r2SCAN+rVV10 gives RuIr₂O₇ (space group #136) (remark: the magnetic order is undecided) a maximum local moment m_max of 0.13 μB, a magnetic polarization J of 0.07 T, a magnitude of the spin polarisation of the Fermi-level density of states of 14 % and an energy of the lowest non-ferromagnetic order relative to the ferromagnetic state of 1 meV per magnetic atom.

r2SCAN+U gives copper(II) gallate (space group #74) (remark: the magnetic order is undecided) a net magnetization of 0.05 μB per atom.

r2SCAN+rVV10 predicts that MgRu₃Sb₃ (space group #8) has a cell volume per atom of 18.0 Å^3/atom.

r2SCAN+rVV10 gives Cu₂CoSe₃ (space group #150) a formation enthalpy of -0.25 eV per atom.

r2SCAN meta-GGA gives Ca₂RhO₅ (space group #33) a formation enthalpy of -1.93 eV per atom.

r2SCAN+U gives ScCrF₆ (space group #225) a maximum local moment m_max of 2.40 μB, a magnetic polarization J of 0.00 T and an energy of the lowest non-ferromagnetic order relative to the ferromagnetic state of -2 meV per magnetic atom.

r2SCAN meta-GGA gives AuGaSiO5 (space group Pnma) a density of 6.74 g/cm³, a decomposition energy (negative if stable) of 62 meV atom⁻¹ and a cohesion energy of 4.91 eV per atom.

PBEsol+DMFT at 600 K, paramagnetic predicts that HoCr₂O₅ (space group #14) (double counting: following, kelvin: 600) (remark: 4f levels left out; 4f moments left out) has a DMFT band gap in the paramagnetic phase of 0.7 eV, a largest long-lived local moment of the paramagnet along a single axis from dynamical mean-field theory of 2.80 μB and a largest instantaneous local magnetic moment along one axis from DMFT of 3.02 μB.